Simulation summary

Compound & Space group & System & Functional & Remark & Result \\
\hline
AuLa$_{2}$LiO$_{2}$Se$_{2}$ & P$\bar{4}$m2 & - & PBEsol+D3 & - & calculated energy band gap 1.37 eV \\
niobium carbide & P$\bar{6}$m2 & +1.6% uniaxial strain along [0001] & SevenNet-0 (machine-learned potential) & - & ΔE vs. the undeformed cell 4.351 meV per atom; longitudinal stress in uniaxial tension (+) or compression (−) 7.344 GPa \\
C$_{17}$H$_{22}$B$_{10}$ & P$\bar{1}$ & at 1.5 GPa & MACE-MPA-0+D3(BJ) (machine-learned potential) & without LO-TO splitting & highest optical phonon frequency at Γ 3154 cm⁻¹ \\
Al$_{2}$Ga$_{2}$NSb$_{3}$ & C2 & - & r²SCAN & - & formation energy per atom -0.27 eV atom⁻¹ \\
CoPd$_{6}$Si$_{7}$ & P4/mmm & - & PET-OMat-S (machine-learned potential) & without LO-TO splitting & highest optical phonon frequency at Γ 367 cm⁻¹ \\
tungsten diarsenide & Cmc2$_{1}$ & - & r2SCAN-L & - & density of states within about 0.2 eV of the Fermi energy 0.198 states/eV per atom \\
MgPtGa & I4mm & - & HSEsol & - & density of states within about 0.2 eV of the Fermi energy 0.224 states/eV per atom; average Fermi velocity 10.28 10⁵ m/s \\
Ga$_{2}$In$_{4}$SSe$_{5}$ & P3m1 & at 6 GPa & LDA & - & m$_{e}$* 0.08 m_e \\
MnPt$_{2}$Sc & P4/mmm & -1.2% biaxial strain in the (001) plane & PBEsol+DMFT & - & largest screened d-shell local moment in the paramagnetic phase 3.619 μ_B; max. instantaneous d moment 3.755 μ_B \\
Al$_{2}$Co$_{3}$Fe & P4/mmm & -0.5% uniaxial strain along [001] & PBEsol & doubtful & spin polarization around the Fermi energy 21.41 % \\
CoRh$_{4}$ & I4/m & on the lattice of IrRh4 & BLYP & - & net magnetic moment μ 0.56 μB/atom \\
Mo3ReS6Te2 & Imm2, #44 & (010) plane strained biaxially by -0.75% & r2SCAN+D3(BJ) & - & maximum first-shell bond length around rhenium 2.405 Å; strain perpendicular to the (010) plane 0.451 % \\
CdMgSTe & I$\bar{4}$m2 & at 2 GPa & r²SCAN & doubtful: the average over energy may be far from the value at the Fermi level itself, and can even change the other way & density of states within about 0.2 eV of the Fermi energy 0.053 states/eV per atom \\
HfTiVTe6 & P3m1 & -1.6% biaxial strain in the (0001) plane & r2SCAN+D3(BJ) & - & cell volume per atom 27.1 Å^3/atom \\
O$_{6}$PbTeW & P3 & - & PET-OMat-S (machine-learned potential) & without LO-TO splitting & highest optical phonon frequency at Γ 802 cm⁻¹ \\
C8H7ClO2Ru & P-1 & +2% biaxial strain in the (001) plane & B1WC & - & calculated energy band gap 3.96 eV \\